First-principles data

Task: estimate the HSE06 result for a complex of C on the O site and Mg on the Zr site in monoclinic ZrO2 (charge -1, spin 1/2, on the O site with 3 Zr at a mean 2.09 Å, about C1 symmetry, nucleus: Zr with 6 O at 2.05 to 2.29 Å and 1 C at 2.61 Å, 2.61 Å from the atom with the most spin) (remark: this charge is never the stable one; the sign means little, as η is near 1).
Answer: e²qQ/h (⁹¹Zr) -52.3 MHz and ηQ 0.93